formula, space group, system, theory, cell volume per atom [Å³ per atom]
TiZrTaSe6, P3m1, +1.5% biaxial strain in the (0001) plane, DFT (LDA), 22
InAl3As4, P-43m, -, BEEF-vdW, 25
TiNbCo2NiAl, C2/m, -, SG4, 13
Ti3NbCu2Al6, R3m, -, r²SCAN+D3(BJ)-ATM, 15
MgHg2Pb2S5, Imm2, -, SCAN+rVV10, 28
CaIr2SiP, I4mm, -, DFT-r2SCAN, 16
InAl4P3As2, Imm2, -, r²SCAN+D4, 22
Pb4STe3, C2/m, -, DFT-r2SCAN, 33
Nb2Pd3, Immm, +1.5% uniaxial strain along [010], r²SCAN+SOC, 16
MnGa4, Im-3m, -1% biaxial strain in the (111) plane, DFT-PBEsol, 17
Nb4Ni4SiGe3, I4mm, +0.75% uniaxial strain along [110], r²SCAN+SOC, 14
Hf3Ge3N8, R-3m, -, r²SCAN+D3(BJ)-ATM, 12
Hg3MgSSe3, Pm, -, SOGGA11, 30
BaPdTe, P-6m2, -, AM05+SOC, 28
TaNb2Au6In3, Cmmm, -, SOGGA, 18
AlB2P2As, Imm2, at 5 GPa, DFT-HSE06, 14